First-principles data

Within HSE06, V_Al⁰ in tetragonal AlPd₃ (I4/mcm, tetragonal) (32 atoms per supercell) is found to have an average DOS within approximately ±0.4 eV of the Fermi level of 0.394 states/eV per atom.

Within optB88-vdW, LaY3Si4 (Cm) is found to have an average DOS within approximately ±0.4 eV of the Fermi level of 0.626 states/eV per atom.

Within rev-vdW-DF2, tetragonal RhRuSi₂Sr₂ (P-4m2, tetragonal) is found to have an average DOS within approximately ±0.4 eV of the Fermi level of 0.507 states/eV per atom.

Within PBEsol, Na incorporated on the Co sublattice in delafossite PdCoO₂ (1 in every 7 substituted) is found to have an average DOS within approximately ±0.4 eV of the Fermi level of 0.517 states/eV per atom, a spin polarization near EF of -8.51 %, a total magnetic moment per cell of 1.146 μ_B and a max. atomic spin moment ms of 0.116 μ_B.

Ge_Ga (site 1 of 3) in orthorhombic Ga₃La₄Sn (Pmm2, orthorhombic) (1 in every 12 substituted) was studied in PBEsol, where its average DOS within approximately ±0.4 eV of the Fermi level equals 0.967 states/eV per atom.

trigonal Mn₂NiO₉Sr₃ (P-3m1, trigonal) was studied in HSE06, where its average DOS within approximately ±0.4 eV of the Fermi level equals 0.200 states/eV per atom, its spin polarization near EF equals -1.88 % and its max. atomic spin moment ms equals 2.784 μ_B.

β-ditantalum nitride was studied in LDA, where its average DOS within approximately ±0.4 eV of the Fermi level equals 0.377 states/eV per atom.

Within OFR2, a neutral Ir vacancy in Sr2CaIr (Pnma) (32-atom cell) is found to have an average DOS within approximately ±0.4 eV of the Fermi level of 0.638 states/eV per atom.

orthorhombic AlPTi₃ (Cmcm, orthorhombic) was studied in PBEsol, where its average DOS within approximately ±0.4 eV of the Fermi level equals 0.833 states/eV per atom, its shear modulus (VRH average) equals 52.64 GPa, its polycrystalline Young's modulus (Hill) equals 137.8 GPa, its highest Γ-point phonon frequency of the simulation cell equals 513.6 cm^-1, its Poisson's ratio (Voigt–Reuss–Hill average) equals 0.309 and its longitudinal wave velocity of the polycrystalline aggregate equals 6.820 km/s.

Inᵢ⁰ in tetragonal InIr₄Se₈ (I-4m2, tetragonal) (26 atoms per supercell) was studied in HSE06, where its average DOS within approximately ±0.4 eV of the Fermi level equals 0.123 states/eV per atom.

Within HSE06, V_Ge⁰ (site 1 of 3) in orthorhombic Ge₄Ir₃La₂Zn (C222, orthorhombic) (30 atoms per supercell) is found to have an average DOS within approximately ±0.4 eV of the Fermi level of 0.399 states/eV per atom.

Within SOGGA11, Sr_Ti (12-fold site) in tetragonal Se₄Ti₅ (I4/m, tetragonal) (1 in every 15 substituted) is found to have an average DOS within approximately ±0.4 eV of the Fermi level of 0.863 states/eV per atom.

Within r²SCAN, PtCoRh4Al6 (Amm2) is found to have an average DOS within approximately ±0.4 eV of the Fermi level of 0.332 states/eV per atom.

In_V⁰ (3-fold site) in hexagonal C₂InV₃ (P6₃/mmc, hexagonal) (48 atoms per supercell) was studied in PBEsol, where its average DOS within approximately ±0.4 eV of the Fermi level equals 0.594 states/eV per atom.

tetragonal Al₄CuTi (I4/mmm, tetragonal) was studied in LDA, where its average DOS within approximately ±0.4 eV of the Fermi level equals 0.814 states/eV per atom.

TiAl3-type InPd₃ was studied in SCAN (remark: doubtful: the average over energy may be far from the value at the Fermi level itself, and can even change the other way), where its average DOS within approximately ±0.4 eV of the Fermi level equals 0.530 states/eV per atom.

Within TM, monoclinic CoCuS₂Y₄ (Pm, monoclinic) is found to have an average DOS within approximately ±0.4 eV of the Fermi level of 0.683 states/eV per atom.

Within r2SCAN+SOC, cubic Ga₂NTa₃ (P4₁32, cubic) (remark: doubtful: the average over energy may be far from the value at the Fermi level itself, and can even change the other way) is found to have an average DOS within approximately ±0.4 eV of the Fermi level of 0.378 states/eV per atom.

A neutral As vacancy (6-fold site) in Te3As4 (R-3m) (49-atom cell) was studied in r2SCAN+D3(BJ) (remark: doubtful), where its average DOS within approximately ±0.4 eV of the Fermi level equals 0.271 states/eV per atom.

Within HSE12, N_C (site 4 of 5) in rhombohedral ordered Ta₀.₇₅Nb₀.₂₅C (R-3m, rhombohedral) (12.5% N substitution) is found to have an average DOS within approximately ±0.4 eV of the Fermi level of 0.253 states/eV per atom.

Within r2SCAN+SOC, trigonal IrSb₂Sc₆ (P31m, trigonal) is found to have an average DOS within approximately ±0.4 eV of the Fermi level of 1.009 states/eV per atom.

Al_Hf⁰ (site 2 of 5) in tetragonal Al₃Hf₁₂Zr (P4/mmm, tetragonal) (32 atoms per supercell) was studied in PBEsol, where its average DOS within approximately ±0.4 eV of the Fermi level equals 0.975 states/eV per atom.

Within r²SCAN, Ni_Fe in cubic Ba₂FeO₆W (Fm-3m, cubic) (1 in every 4 substituted) is found to have an average DOS within approximately ±0.4 eV of the Fermi level of 0.201 states/eV per atom, a spin polarization near EF of -99.87 %, a total magnetic moment per cell of 14 μ_B and a max. atomic spin moment ms of 3.804 μ_B.

Within LDA (VWN), monoclinic titanium (Ti) (C2/m, monoclinic) is found to have an average DOS within approximately ±0.4 eV of the Fermi level of 1.525 states/eV per atom.